Calculated properties

* tetragonal MgPd4Al3 (P4/mmm): r2SCAN meta-GGA average Bader volume of Mg 5.1 Å3, average Bader volume of Pd 22.3 Å3, average Bader volume of Al 7.2 Å3
* tetragonal LaYZr2 (P4mm): r2SCAN meta-GGA average Bader volume of La 32.4 Å3, average Bader volume of Y 25.5 Å3, average Bader volume of Zr 30.0 Å3
* cubic NiRhCuAl (F-43m): r2SCAN meta-GGA average Bader volume of Ni 13.3 Å3, average Bader volume of Rh 19.1 Å3, average Bader volume of Cu 10.7 Å3, average Bader volume of Al 5.6 Å3
* monoclinic YBC (C2/m): r2SCAN meta-GGA average Bader volume of Y 14.2 Å3, average Bader volume of B 10.4 Å3, average Bader volume of C 17.7 Å3